Simulation summary

When Ir substituting for Ti (Ir_Ti) in rhombohedral barium metatitanate (space group R3m, #160) is calculated with r2SCAN with HSE06 band edges (remark: the carriers may be the host's own; a charge may not be stable), the maximum stable charge state, q_max is 5 e.